First-principles data

Q: What does rev-vdW-DF2 give for the decomposition of adsorbed SiOC(CH3)(CHC(CH3)(O)) to adsorbed acetylacetonate and adsorbed atomic silicon on the (111) surface of platinum (acac: acetylacetonate)?
A: The O-Si bond length in the transition state (breaking bond) is 2.33 Å, the abs(ν_imag) at the TS, rigid slab is 54 cm-1, the net Bader charge of the adsorbate at the transition state is 1.08 e and the ΔE_ZPE‡ for the forward reaction is -0.03 eV.

Task: estimate the rev-vdW-DF2 result for the reaction Si(CH3)3(OC(CH3)(CHC(CH3)(O)))* → acac* + Si(CH3)3* on Ni(111) (acac: acetylacetonate).
Answer: O-Si bond length in the transition state (breaking bond) 2.04 Å, abs(ν_imag) at the TS, rigid slab 158 cm-1, net Bader charge of the adsorbate at the transition state -0.67 e and ΔE_ZPE‡ for the forward reaction -0.04 eV